Computed values

[r²SCAN+rVV10] VMoTe4 [Cm, no. 8]: ρλ along the worst axis = 117 ×10⁻¹⁶ Ω m²
[HSE06] Co2O(CO3)2 [C2]: computed E_g = 3.10 eV